Computed values

optB88-vdW gives Ga2Sb2S3Te3 (space group R-3m, rhombohedral) an average DOS within approximately ±0.2 eV of the Fermi level of 0.224 states/eV per atom. HSE06 gives In2AsN (space group P4/mmm, tetragonal) an average DOS within approximately ±0.2 eV of the Fermi level of 0.317 states/eV per atom and an average Fermi velocity of 5.716 10⁵ m/s. r2SCAN gives Y3ScC2Te2 (space group P3m1, trigonal) an average DOS within approximately ±0.2 eV of the Fermi level of 0.123 states/eV per atom. WC predicts that Mo3W (space group Pm-3n, cubic) (in the Ta3W lattice) (remark: doubtful) has an average DOS within approximately ±0.2 eV of the Fermi level of 0.554 states/eV per atom. HSE06 gives Mo3AsP2 (space group P-6m2, hexagonal) (in the Ta3AsP2 lattice) an average DOS within approximately ±0.2 eV of the Fermi level of 0.357 states/eV per atom. r2SCAN gives LaIr3Pt2 (space group P6/mmm, hexagonal) an average DOS within approximately ±0.2 eV of the Fermi level of 0.767 states/eV per atom, a direction-averaged Drude plasma frequency of 4.985 eV, an in-plane Drude plasma frequency of 4.925 eV, an unscreened plasma frequency along c of 5.103 eV, an orientation-averaged ρλ product of 10.07 10⁻¹⁶ Ω m² and a basal-plane ρλ of 10.22 10⁻¹⁶ Ω m². r2SCAN gives YScCu2 (space group Fm-3m, cubic) an average DOS within approximately ±0.2 eV of the Fermi level of 0.594 states/eV per atom, an average Fermi velocity of 4.942 10⁵ m/s, a direction-averaged Drude plasma frequency of 5.034 eV and an orientation-averaged ρλ product of 11.04 10⁻¹⁶ Ω m². PBEsol gives MoCo2 (space group Cmcm, orthorhombic) (external pressure of 5 GPa) an average DOS within approximately ±0.2 eV of the Fermi level of 1.087 states/eV per atom.